First-principles data

Compound & Case & Theory & Remark & Core-electron binding energy shift ΔCEBE of In 3d from the In mean in the defect-free film [eV] \\
\hline
low-density amorphous InGaZnO$_{4}$ (4.75 g/cm³) & In atom (with a share of the trapped electrons; neighbours O at 2.13, 2.15, 2.25 and 2.33 Å; nearest metal In at 2.96 Å; 1.65 Å from the defect) at an O vacancy (charge 0; the missing O was bonded to 3 In; nearest metals In at 1.7 Å, In at 1.9 Å, In at 2.0 Å, Zn at 3.1 Å and Zn at 3.4 Å) & r2SCAN ΔSCF & not checked against measurements; a learned potential made the glass & -0.58 \\